| Compound | Symmetry | Theory | Result |
|---|---|---|---|
| InCaSrN | No. 63 | SOGGA | density of states within about 0.2 eV of the Fermi level 0.316 states/eV per atom |
| Sn2Os2Pu | No. 139 | PBEsol | density of states within about 0.2 eV of the Fermi level 2.183 states/eV per atom; spin polarisation near the Fermi level 67.02 %; largest spin moment on one atom 5.175 μB |
| NiNbSi | No. 44 | PBEsol | density of states within about 0.2 eV of the Fermi level 0.464 states/eV per atom; energy relative to the Pnma structure 67.88 meV/atom |
| Hf2CrMn | Fm-3m | HSE06 | density of states within about 0.2 eV of the Fermi level 0.274 states/eV per atom; spin polarisation near the Fermi level -65.23 %; largest spin moment on one atom 3.241 μB |